At the DFT (r2SCAN) level, a neutral P vacancy (site 3 of 3) in In7NP6 (space group Imm2) (28-atom cell) shows a mean outward shift of the defect site's first shell of neighbours of -0.200 Å and a largest shift of a host atom of 0.625 Å.

At the DFT (r2SCAN) level, a neutral Ti_Zn center (next to 3 Ti and 8 Zn) in TiZn₆ (space group R3̄m) (28-atom host supercell) shows a mean outward shift of the defect site's first shell of neighbours of 0.019 Å and a largest shift of a host atom of 0.236 Å.

According to DFT (r2SCAN), a neutral V_S center (site 1 of 3) in ordered ZnS₀.₇₅Te₀.₂₅ (space group R3m) (32-atom host supercell) has a mean outward shift of the defect site's first shell of neighbours of -0.194 Å and a largest shift of a host atom of 0.779 Å.

According to DFT (r2SCAN), a neutral O vacancy (site 2 of 3) in La3InO3 (space group C2/m) (28-atom cell) has a mean outward shift of the defect site's first shell of neighbours of 0.080 Å and a largest shift of a host atom of 0.130 Å.

According to DFT (r2SCAN), a neutral Pd-on-Pt antisite in La4PtPd3 (space group Pmm2) (32-atom cell) has a mean outward shift of the defect site's first shell of neighbours of 0.019 Å and a largest shift of a host atom of 0.039 Å.

According to DFT (r2SCAN), a neutral V_In center in TlSe-type In₀.₅Ga₀.₅Se (32-atom host supercell) has a mean outward shift of the defect site's first shell of neighbours of -0.151 Å.

According to DFT (r2SCAN), a neutral Ti_Co center (next to 5 Co, 1 Ni and 7 Ti) in Co₆NiTi₅ (space group C2/m) (24-atom host supercell) has a mean outward shift of the defect site's first shell of neighbours of 0.040 Å and a largest shift of a host atom of 0.247 Å.

At the DFT (r2SCAN) level, a neutral Zr_Pd center (site 2 of 2) in Pd₃Zr (space group I4/mmm) (32-atom host supercell) shows a mean outward shift of the defect site's first shell of neighbours of 0.032 Å and a largest shift of a host atom of 0.203 Å.

According to DFT (r2SCAN), a neutral Nb_Cr center in CrMnNb₂ (space group Fm3̄m) (32-atom host supercell) has a mean outward shift of the defect site's first shell of neighbours of 0.054 Å and a largest shift of a host atom of 0.054 Å.

At the DFT (r2SCAN) level, a neutral V_In center (site 2 of 4) in ordered In₀.₈₇₅Al₀.₁₂₅Sb (space group Amm2) (32-atom host supercell) shows a mean outward shift of the defect site's first shell of neighbours of -0.394 Å and a largest shift of a host atom of 0.406 Å.

According to DFT (r2SCAN), a neutral V_Cu center in CdCu₂S₃SeSn (space group Cm) (32-atom host supercell) has a mean outward shift of the defect site's first shell of neighbours of -0.027 Å and a largest shift of a host atom of 0.147 Å.

According to DFT (r2SCAN), a neutral V_N center in ordered Zr₀.₅Ti₀.₅N (space group I4₁/amd) (32-atom host supercell) has a mean outward shift of the defect site's first shell of neighbours of 0.050 Å and a largest shift of a host atom of 0.099 Å.

At the DFT (r2SCAN) level, a neutral C_N center (site 2 of 4) in C₄N₄Nb₅Zr₃ (space group P1) (32-atom host supercell) shows a mean outward shift of the defect site's first shell of neighbours of -0.007 Å and a largest shift of a host atom of 0.035 Å.

According to hybrid DFT (HSE06), a neutral V_S center in In₂STe₂ (space group Cm) (35-atom host supercell) has a mean outward shift of the defect site's first shell of neighbours of -0.377 Å and a largest shift of a host atom of 0.470 Å.

According to hybrid DFT (HSE06), a neutral V_O center (site 3 of 4) in monazite-type calcium sulfate (24-atom host supercell) has a mean outward shift of the defect site's first shell of neighbours of -0.260 Å and a largest shift of a host atom of 0.337 Å.

At the DFT (r2SCAN) level, a neutral H vacancy (6-fold site) in Cs2MgH4 (space group I4/mmm) (63-atom cell) shows a mean outward shift of the defect site's first shell of neighbours of 0.161 Å and a largest shift of a host atom of 0.161 Å.

According to r²SCAN+D3(BJ), a neutral V_Sn center (site 1 of 3) in HfS₄Se₄Sn₃ (space group P3m1) (36-atom host supercell) has a mean outward shift of the defect site's first shell of neighbours of -0.192 Å and a largest shift of a host atom of 2.754 Å.

At the DFT (r2SCAN) level, a neutral V_P center in Ca₄PSn (space group P4/mmm) (24-atom host supercell) shows a mean outward shift of the defect site's first shell of neighbours of 0.081 Å and a largest shift of a host atom of 0.083 Å.

According to DFT (r2SCAN), a neutral Ti vacancy in Ti3In (space group Pm-3n) (32-atom cell) has a mean outward shift of the defect site's first shell of neighbours of 0.003 Å and a largest shift of a host atom of 0.090 Å.

According to DFT (r2SCAN), a neutral V vacancy in VFe4Al3 (space group P4/mmm) (32-atom cell) (remark: doubtful) has a mean outward shift of the defect site's first shell of neighbours of -0.057 Å and a largest shift of a host atom of 0.106 Å.

According to DFT-PBEsol, a neutral V_Rh center in Fe₄Ni₅Rh₄ (space group P1̄) (26-atom host supercell) has a mean outward shift of the defect site's first shell of neighbours of -0.045 Å and a largest shift of a host atom of 0.119 Å.

At the DFT (r2SCAN) level, a neutral Y-on-Pt antisite in YRhPt2 (space group P4/mmm) (32-atom cell) shows a mean outward shift of the defect site's first shell of neighbours of 0.062 Å and a largest shift of a host atom of 0.194 Å.

According to DFT (r2SCAN), a neutral v_S center (site 3 of 4) in S₈Ti₂VZr (space group P1̄) (36-atom host supercell) has a mean outward shift of the defect site's first shell of neighbours of 0.294 Å and a largest shift of a host atom of 0.331 Å.

According to hybrid DFT (HSE06), a neutral Pd-on-La antisite in La2PdZnO6 (space group R-3) (30-atom cell) has a mean outward shift of the defect site's first shell of neighbours of -0.270 Å and a largest shift of a host atom of 0.368 Å.

According to DFT (r2SCAN), a neutral V_Cu center in AuCu₃ (space group P6₃/mmc) (24-atom host supercell) has a mean outward shift of the defect site's first shell of neighbours of -0.017 Å and a largest shift of a host atom of 0.075 Å.

According to DFT (r2SCAN), a neutral V_Rh center (site 1 of 3) in CuLa₂Rh₄Sn₃ (space group P4̄m2) (30-atom host supercell) has a mean outward shift of the defect site's first shell of neighbours of -0.250 Å and a largest shift of a host atom of 0.307 Å.

At the DFT (r2SCAN) level, a neutral V_O center (site 4 of 4) in NbO₉Sr₃Ti₂ (space group Cmmm) (30-atom host supercell) shows a mean outward shift of the defect site's first shell of neighbours of -0.100 Å and a largest shift of a host atom of 0.137 Å.

At the DFT (r2SCAN) level, a neutral Ca vacancy in CaCuO2 (space group Cmcm) (32-atom cell) shows a mean outward shift of the defect site's first shell of neighbours of 0.157 Å and a largest shift of a host atom of 0.199 Å.

At the DFT (r2SCAN) level, a neutral V_Sn center in MgN₄Sc₂Sn (space group Pmm2) (32-atom host supercell) shows a mean outward shift of the defect site's first shell of neighbours of 0.199 Å and a largest shift of a host atom of 0.299 Å.

According to DFT (r2SCAN), a neutral v_Cs center in Cs₂I₆NaV (space group P3̄m1) (30-atom host supercell) has a mean outward shift of the defect site's first shell of neighbours of 0.033 Å and a largest shift of a host atom of 0.061 Å.

According to DFT (r2SCAN), a neutral La-on-Al antisite in MgLa2Al (space group P4/mmm) (32-atom cell) has a mean outward shift of the defect site's first shell of neighbours of 0.150 Å and a largest shift of a host atom of 0.346 Å.

At the DFT-PBEsol level, a neutral V_O center in CuNi₃O (space group Pm3̄m) (40-atom host supercell) shows a mean outward shift of the defect site's first shell of neighbours of -0.109 Å and a largest shift of a host atom of 0.109 Å.